{"compound": "NiPtP4 (1 0 0) surface", "space_group": "No. 14", "system": "no spin", "method": "r2SCAN", "surface energy [J/m2]": 1.4}
{"compound": "Cr2TiV2O10", "space_group": "No. 7", "method": "Boltzmann equation in r²SCAN+U", "remark": "without scattering by spins", "ratio of the best direction's lattice thermal conductivity to the worst's at 300 K by the Boltzmann equation in r2SCAN+U": 1.15, "lattice thermal conductivity in its worst direction at 300 K by the Boltzmann equation in r2SCAN+U [W/(m K)]": 7.56, "mean lattice thermal conductivity in r2SCAN+U at 300 K [W/(m K)]": 8.00}
{"compound": "CsBaYWO6 (1 0 0) surface", "space_group": "No. 216", "method": "r2SCAN", "ionization energy [eV]": 4.2}
{"compound": "Al4Ti3O12", "space_group": "No. 12", "system": "temperature: 300", "method": "Boltzmann equation in r²SCAN", "mean lattice thermal conductivity at 300 K by the Boltzmann equation in r2SCAN [W/(m K)]": 8.14, "lattice thermal conductivity in r2SCAN at 300 K in the worst direction [W/(m K)]": 4.10, "ratio of the best direction's lattice thermal conductivity to the worst's at 300 K by the Boltzmann equation in r2SCAN": 3.49, "mean width of the phonons, as a share of their frequency, at 300 K by the Boltzmann equation in r2SCAN [%]": 3.39, "share of the lattice thermal conductivity that is tunnelling between modes at 300 K by the Boltzmann equation in r2SCAN [%]": 11.53}
{"compound": "BaHo2NiO5", "space_group": "No. 71", "system": "temperature: 300", "method": "r2SCAN", "share of the heat-carrying phonons' scattering that is by four-phonon collisions at 300 K by the Boltzmann equation in r2SCAN [%]": 10.0, "free path beyond which half of the heat is carried at 300 K by the Boltzmann equation in r2SCAN [nm]": 11.5}
{"compound": "Ba2CuWO6", "space_group": "No. 36", "method": "r²SCAN+U", "remark": "the magnetic order is undecided", "largest atomic moment [μB]": 0.67, "magnetisation [T]": 0.08, "lead of parallel spins over the best other order [meV per magnetic atom]": 0.2}
{"compound": "Re6RuPt", "space_group": "No. 187", "method": "r2SCAN", "density [g/cm³]": 20.19, "energy above competing phases [meV/atom]": 17, "cohesive energy [eV/atom]": 7.30, "states at Fermi level [per eV per atom]": 0.78}
{"compound": "YCuZnAsP", "space_group": "No. 156", "system": "temperature: 900, bands: hse06, carriers: electrons, doping: 19", "method": "r²SCAN's bands fitted to HSE06's (with spin-orbit coupling)", "band gap of the bands used, in HSE06 with spin-orbit coupling [eV]": 0.37}
{"compound": "TlBiP2Se6", "space_group": "No. 4", "method": "r2SCAN", "bulk modulus [GPa]": 17}
{"compound": "RhIrSe3", "space_group": "No. 161", "method": "r²SCAN+rVV10", "volume [Å³/atom]": 19}
{"compound": "Sr4IrIn", "space_group": "No. 15", "method": "r2SCAN", "ratio of the second-greatest to the greatest of the three principal plasma energies": 0.71, "share of sunlight that a flat surface absorbs [%]": 45, "transmittance of daylight through a film 10 nm thick [%]": 43, "plasmonic quality −ε1/ε2 at 633 nm": 0.46, "reflectance at 633 nm [%]": 56, "contrast of the reflectance between polarisations at 633 nm [points]": 10}
{"compound": "HgTiO3", "space_group": "No. 161", "method": "r²SCANh", "energy of formation [eV/atom]": -2.1}